HSEsol predicts that Pd$_{9}$Ca$_{2}$Sb$_{4}$ (P-3m1, trigonal) has an average DOS within approximately ±0.4 eV of the Fermi level of 0.348 states/eV per atom.